Computed values

compound & system & method & remark & iridium–hydrogen bond length [angstrom] & minimum Ir–Ir bond length [angstrom] & length of the longest iridium–iridium bond [angstrom] \\
\hline
(2×2) phase of fcc-site O on Ir(111) at 1/4 ML coverage & surface Ir atom (bonded to H and 9 Ir; 1.2 Å below the adsorbate-free surface's top heavy atom; one of 3 alike) beside intact adsorbed GaEt3, adsorbate coverage of 0.98 per nm² & r2SCAN+rVV10 & at best metastable, as a reacted form is lower & 2.00 & 2.70 & 2.72 \\